With r2SCAN meta-GGA, we obtain for intermetallic NiCu3 (Pm-3m) a density of states within about 0.2 eV of the Fermi level of 0.550 states/eV per atom, a mean Fermi velocity of 4.717 10⁵ m/s, a Drude plasma energy (mean over directions) of 6.233 eV and a resistivity times mean free path, ρλ (mean over directions) of 7.909 10⁻¹⁶ Ω m². Calculations on the strontium zinc silicide SrZnSi (P6_3/mmc) with optB86b-vdW yield a density of states within about 0.2 eV of the Fermi level of 0.219 states/eV per atom. Calculations on Heusler GaMnCo2 with HSE12s yield a density of states within about 0.2 eV of the Fermi level of 0.233 states/eV per atom, a spin polarisation near the Fermi level of -2.79 % and a largest spin moment on one atom of 4.295 μB. Measurements on GaMnCo2 (Fm-3m) find an ordered moment of 3 μB (L21, for Mn). Calculations on Cu2GeSe3 (Imm2) (keeping the Cu2GeS3 lattice) with r2SCAN meta-GGA yield a density of states within about 0.2 eV of the Fermi level of 0.066 states/eV per atom. Calculations on LaPt5Al2 (I4/mmm) with DFT (PBEsol) yield a density of states within about 0.2 eV of the Fermi level of 0.277 states/eV per atom, a shear modulus (Hill average) of 51.33 GPa, a Young's modulus (Hill average) of 140.3 GPa, an elastic constant C11 of 247.8 GPa, an elastic constant C12 of 138.0 GPa and an elastic constant C13 of 145.7 GPa. Calculations on intermetallic Cu2Co (P-3m1) with optPBE-vdW yield a density of states within about 0.2 eV of the Fermi level of 1.110 states/eV per atom, a spin polarisation near the Fermi level of -70.63 % and a largest spin moment on one atom of 1.511 μB. With BEEF-vdW, we obtain for Zr2SSe2Te (Pm) (ε_[001] = +2.4%, uniaxial) a density of states within about 0.2 eV of the Fermi level of 0.110 states/eV per atom, an energy relative to the unstrained cell of 4.167 meV/atom and a uniaxial stress, positive in tension of 1.964 GPa. With optB88-vdW, we obtain for Y2RuNiZn (Imm2) a density of states within about 0.2 eV of the Fermi level of 0.668 states/eV per atom.